Calculated properties

SiPh(OMe)3 adsorbed on amorphous SiO2 with 2.1 OSiMe3 and 2.1 OH per nm², coverage 0.69 per nm², intact by r2SCAN+rVV10 (remark: distant slab atoms move, so it may depend on the cell's size; one small patch, and a learned potential made the glass; the surface is metastable, as it has a lower form) -> shortest hydrogen bond donated by surface O-H groups, H···O distance 1.70 Å, largest change in Si–O bond distance upon adsorption 0.030 Å, largest change in C–O bond distance upon adsorption 0.017 Å